Relaxed structures from a DFT study of Ge on La's site next to Ge on La's site in La2O3 (P-3m1); on the O site with 4 La at 2.37 to 2.45 Å

They can include metastable forms, forms that only their symmetry keeps from distorting, and reference structures, such as a clean host or a free molecule. Many lattices were held, and may come from another functional. Learned potentials proposed many of the starting structures, and made any amorphous part.

A supercell with the defect (2 Ge, 46 La and 72 O atoms, charge -2), relaxed in r2SCAN:
120
Lattice="0 13.6321 0 11.8057 -6.816 0 0 -6.816 -12.254" pbc="T T T"
O 5.88 -10.196 -12.252
O 5.884 -3.395 -12.206
O 2.362 -3.266 -12.192
O 0.025 -0.204 -12.179
O 3.931 -0.04 -12.228
O 4.079 -6.796 -12.147
Ge 2.607 5.932 -10.953
La 9.854 -8.005 -10.76
La 3.865 2.255 -10.768
La 7.894 2.346 -10.775
La 5.948 -7.874 -10.733
La 3.972 -4.494 -10.667
La 7.922 -4.464 -10.747
La 1.97 -1.256 -10.749
La 5.917 -1.09 -10.73
La 9.989 -1.034 -10.746
La 0.083 2.266 -10.729
Ge 11.763 -11.349 -10.332
O 3.807 4.681 -10.161
O 11.691 -9.419 -10.101
O 9.857 -5.69 -10.133
O 5.977 -5.605 -10.057
O 7.926 -2.184 -10.112
O 5.905 1.182 -10.095
O 10.031 1.431 -10.116
O 7.86 -9.049 -10.033
O 11.676 -2.382 -9.989
O 4.004 -2.224 -9.971
O 1.984 1.037 -10.035
O 2.75 -6.389 -9.688
O 0.193 -4.672 -8.422
O 9.892 -7.966 -8.302
O 5.909 -7.931 -8.33
O 7.931 -4.475 -8.316
O 1.914 -1.235 -8.314
O 5.933 -1.07 -8.254
O 9.846 -1.012 -8.31
O 0.018 2.202 -8.273
O 3.91 2.331 -8.333
O 7.882 2.297 -8.319
O 3.967 -4.445 -8.198
La 9.84 -5.697 -7.665
La 11.716 -2.335 -7.659
La 7.908 -2.207 -7.654
La 5.91 1.217 -7.66
La 5.95 -5.64 -7.632
La 0.016 -2.348 -7.595
La 3.954 -2.221 -7.587
La 1.972 1.071 -7.614
La 9.869 1.202 -7.599
La 3.983 4.562 -7.633
La 7.873 4.57 -7.631
La 2.104 7.877 -7.517
O 1.928 5.557 -7.262
O 5.898 3.442 -6.257
O 7.886 -6.796 -6.208
O 9.832 -3.348 -6.211
O 9.928 3.367 -6.206
O 1.89 -3.43 -6.097
O 5.949 -3.375 -6.108
O 0.032 -0.087 -6.097
O 3.861 0.002 -6.106
O 7.894 0.089 -6.13
O 4.181 6.935 -6.126
O 11.546 0.185 -6.008
O 1.937 3.004 -5.947
La 1.925 5.591 -4.68
La 9.835 -7.956 -4.627
La 3.973 -4.577 -4.626
La 7.88 -4.503 -4.631
La 5.869 -1.143 -4.612
La 9.838 -1.066 -4.621
La 0.031 2.225 -4.579
La 3.805 2.178 -4.556
La 7.817 2.248 -4.615
La 11.798 2.226 -4.566
La 5.882 5.694 -4.634
La 1.919 -1.188 -4.542
O 7.84 4.516 -4.055
O 2.003 7.865 -4.052
O 9.824 -5.681 -3.993
O 3.919 -2.307 -3.964
O 11.771 -2.294 -3.996
O 7.855 -2.222 -3.997
O 5.871 1.129 -3.969
O 3.919 4.503 -4.049
O 5.952 7.952 -3.962
O 9.755 1.199 -3.884
O 11.768 4.517 -3.901
O 1.885 1.024 -3.773
O 9.727 5.643 -2.29
O 7.828 -4.509 -2.231
O 5.81 -1.133 -2.186
O 9.853 -1.088 -2.198
O 7.802 2.283 -2.157
O 1.93 5.578 -2.195
O 5.91 5.684 -2.191
O 3.964 9.039 -2.223
O 11.804 -4.529 -2.098
O 1.971 -1.206 -2.1
O 3.855 2.182 -2.128
O 11.798 2.166 -2.144
La 9.814 -5.699 -1.492
La 3.903 -2.356 -1.481
La 11.749 -2.277 -1.472
La 7.85 -2.245 -1.536
La 5.852 1.125 -1.502
La 9.79 1.159 -1.491
La 3.917 4.49 -1.517
La 7.862 4.545 -1.532
La 1.991 7.867 -1.537
La 5.936 7.949 -1.524
La 11.753 4.538 -1.447
La 1.822 1.05 -1.327
O 11.41 6.61 -0.339
O 9.535 -3.198 -0.105
O 9.81 3.427 -0.075
O 2.04 9.769 -0.064
O 7.82 -0.007 -0.008
O 7.886 6.925 -0.012
